Simulation summary

crystal, space group, functional, elastic constant C11 [GPa], elastic constant C12 [GPa], elastic constant C13 [GPa], elastic constant C22 [GPa], elastic constant C23 [GPa], elastic constant C33 [GPa]
triclinic C20H28Cd3N2O20, P-1, r²SCAN+rVV10, 34.7, 31.1, 23.0, 92.5, 43.8, 76.1